antipolar orthorhombic (Pbca) Hf$_{0.25}$Zr$_{0.75}$O$_{2}$ doped with 12.5 cat.% Sc, charge-compensated by oxygen vacancies on 3.12% of the O sites, fully relaxed, single Zr$_{21}$Hf$_{7}$Sc$_{4}$O$_{62}$ SQS / DFT-r2SCAN (remark: not checked against measurements) / minimum pseudocubic lattice parameter 5.046 Å / intermediate edge length of the pseudocubic cell 5.115 Å / largest pseudocubic lattice parameter 5.222 Å
amorphous indium gallium zinc oxide with an atomic ratio of In:Ga:Zn = 1:1:2, O atom (neighbours Zn at 1.92 Å (which has 4 O), In at 2.16 Å (5 O), Zn at 2.29 Å (5 O), In at 2.30 Å (6 O); 3.09 Å from the defect) at an O vacancy holding one H (charge +1; as H on metal; the missing O was bonded to 1 In, 1 Ga and 2 Zn; nearest metals Ga at 1.8 Å, Zn at 2.2 Å, In at 2.5 Å, Zn at 2.9 Å and Ga at 3.2 Å) / r2SCAN ΔSCF (remark: not checked against measurements; a learned potential made the glass; without the cell's charged background, about 0.2 eV higher per unit of positive charge) / ΔE$_{B}$(O 1s) with respect to the pristine-film O average -0.50 eV